Calculated properties

According to rMS-RPBEl, a GaLa₂NiSi₂(010) slab (space group Imm2) (8.4 Å slab) has a density of states within about 0.2 eV of the Fermi level of 0.549 states/eV per atom.

At the HSE06 level, the (110) surface of Ge2STe (space group P21/m) (16.4 Å film) shows an ionization energy of 5.1 eV.

According to r2SCAN+D3(BJ), a neutral v_S center (site 6 of 7) in S₇SeVW₃ (space group P3m1) (36-atom cell, μi = μi(pure element)) has a formation energy of 3.5 eV.

At the PBE0 level, TlCu2InCl6 (space group R-3) shows a theoretical widest gap near the Fermi level of 3.651 eV and a theoretical gap between filled and empty levels of 3.651 eV.

According to vdW-DF2, Ti2MoCu (space group P4/mmm) has a density of states within about 0.2 eV of the Fermi level of 0.985 states/eV per atom and a mean Fermi velocity of 3.126 10⁵ m/s.

At the LDA level, a neutral Gaᵢ center in ordered InGaS₁.₅Se₁.₅ (space group Cm) (30-atom cell, μi = μi(pure element)) (remark: doubtful: it includes the strain energy of another functional's geometry) shows a formation energy of -0.7 eV.

According to r2SCAN, an Al₇Co₂Fe₂(100) slab (space group C2/m) (8.9 Å slab) has a work function of 4.0 eV.

According to r2SCAN+D3(BJ), Ta2CrS5Se (space group Cm) has a volume of 19 Å³/atom.

At the LDA level, an As₃Bi(0001) slab (space group R3̄m) (7.3 Å slab) (remark: doubtful: it includes the strain energy of another functional's geometry) shows a surface energy of 0.3 J/m2.

According to HSE06, ordered Sc₂Ni₃Si₀.₅Ge₀.₅ (space group P3̄m1) has a density of states within about 0.4 eV of the Fermi level of 0.343 states/eV per atom.

At the r2SCAN level, an AlFeLa₂O₆(100) slab (space group I4/m) (8.1 Å slab) (remark: not the ground state) shows an ionization energy of 5.3 eV.

At the r2SCAN level, a Mg₂Y(001) slab (space group I4₁/amd) (20.6 Å slab) shows a mean distance to the nearest neighbour of 3.199 Å, a distance between the film's outermost nuclei of 18.38 Å and a shortest distance between two atoms of 3.079 Å.

At the SG4 level, the (10-10) surface of Hf3PtAl3Ge2 (space group P-62m) (11.7 Å film) shows a work function of 3.6 eV.

According to r2SCAN+D3(BJ)-ATM, a FLaO₃Se(100) slab (space group P1̄) (9.2 Å slab) has an ionization energy of 7.2 eV.

At the r2SCAN level, a Cd_Al center in AlGa₅P₂Sb₄ (space group P3m1) (site fraction 1/4) (remark: doubtful: the moment doesn't fit the electron count, so bands are partly filled on this k-mesh) shows a theoretical gap between filled and empty levels of 0.000 eV.

According to PBEsol, an ordered ZnS₀.₅Te₀.₅(112̄0) slab (space group R3m) (6.1 Å slab) has an ionization energy of 5.5 eV.